Simulation summary

DFT (PBE) gives a (10-10) slab of rhombohedral Na2ClBr (R-3m, No. 166) (10.8 Å film) an electron affinity (EA) of 2.47 eV.
LAK gives the (110) surface of AlSb (F-43m) (17.6 Å film) an electron affinity (EA) of 3.92 eV. Experiment gives it an electron affinity of 3.65 eV (single crystal, (110) face, photoelectric threshold minus gap).
DFT (r2SCAN) predicts that a sheet of MoSe2 has an electron affinity (EA) of 4.04 eV.
PBEsol+D3 gives a (11-20) slab of trigonal MgZnO2 (P3m1, No. 156) (4.9 Å film) an electron affinity (EA) of 3.14 eV.
DFT (PBEsol) gives a (1 0 0) slab of orthorhombic Cd5S2Se2Te (Imm2, No. 44) (6.4 Å film) an electron affinity (EA) of 4.06 eV.
DFT (PBE) gives the (010) surface of MgZn3O4 (Cm) (8.2 Å film) an electron affinity (EA) of 4.21 eV.
DFT (PBEsol) predicts that a (1 0 0) slab of tetragonal In5PAs4 (I-4, No. 82) (19.1 Å film) has an electron affinity (EA) of 3.86 eV.
DFT (LDA) predicts that a (11-20) slab of wurtzite AlP (P63mc, No. 186) (9.6 Å film) has an electron affinity (EA) of 4.14 eV.
revTPSS predicts that a sheet of WMoS4 (Pm) (1 layer) has an electron affinity (EA) of 4.03 eV.
PBEsol+U predicts that a (0 0 1) slab of orthorhombic TiO2 (Pnma, No. 62) (18.1 Å film) has an electron affinity (EA) of 3.13 eV. In the lab, TiO2 (phase not stated) shows an electron affinity of 4.2 eV (approximate, solar cell photoanode).
DFT (PBE) gives a (11-20) slab of trigonal LaYO3 (P3m1, No. 156) (7.6 Å film) an electron affinity (EA) of 1.22 eV.
DFT (LDA) predicts that a (11-20) slab of rhombohedral NaYO2 (R-3m, No. 166) (3.4 Å film) has an electron affinity (EA) of 2.02 eV.